Simulation summary

* a-InGaZnO₄ model prepared by cooling at 3 K/ps, O atom (bonded to 1 In, 2 Ga and 1 Zn; 3.37 Å from the defect) at an O vacancy with one H 3.6 Å away (charge -1; as H on metal; the missing O was bonded to 2 In and 1 Zn; the metals nearest to the vacant site are Zn at 1.4 Å, Ga at 1.5 Å, In at 2.4 Å, Zn at 2.9 Å and Zn at 3.5 Å): HSE06 on r2SCAN geometries (remark: such values missed their lab check; a learned potential made the glass; metals trap two of the electrons, and in HSE06 such forms are almost never as stable as charge +1) C_Q(¹⁷O) -2.28 MHz